{"compound": "EuAmV2O8", "space_group": "I-4m2, tetragonal", "method": "DFT-r2SCAN", "DOS at E_F with SOC [per eV per atom]": 0.82}